plattnerite (PbO₂), substitutional Mg impurity at the Pb site, 1/8 substitution | DFT (PBEsol) | M_tot per cell: 1.986 Bohr magnetons | largest atomic spin magnetic moment: 0.256 Bohr magnetons